[DFT-PBEsol] SiC (space group P3m1): formation energy = 0.5 eV per atom [measured: SiC (phase not stated): formation enthalpy = -65.3 kJ/mol (298 K)]